Formula & Symmetry & Theory & Bulk modulus B [GPa] \\
\hline
BiCuHfS$_{4}$ & Imma, No. 74 & r2SCAN & 70 \\